Calculated properties

1. triclinic La₄Ni₃PtO₁₀ [P-1]: HSE06 largest single-site spin moment (m_max) 1.717 μB
2. monoclinic Ca₂CuWO₆ [C2/m]: r2SCAN largest single-site spin moment (m_max) 0.673 μB
3. cubic Ca₃CoO [Pm-3m], spins up-up-down: PBEsol+SOC largest single-site spin moment (m_max) 1.327 μB, largest single-atom μ_orb (magnitude) 0.189 μB, total energy relative to the calculation initialised with parallel magnetic moments 39.03 meV per Co atom
4. trigonal Re₂Pt₂Se₅Te₃ [P3m1]: r²SCAN+SOC (remark: doubtful) largest single-site spin moment (m_max) 2.290 μB
5. tetragonal Mn₂CuGe [P4/mmm], spins parallel: r2SCAN largest single-site spin moment (m_max) 3.327 μB
6. tetragonal ScCoC [P4₂/mmc], spins ferromagnetic: r²SCAN+SOC (remark: doubtful) largest single-site spin moment (m_max) 1.019 μB
7. MnGeO2 [Cmc21], -2% biaxial strain in the (010) plane: SCAN+rVV10 largest single-site spin moment (m_max) 4.361 μB
8. beta-oxygen, +2% biaxial strain in the (0001) plane, other dimensions held: TM largest single-site spin moment (m_max) 0.801 μB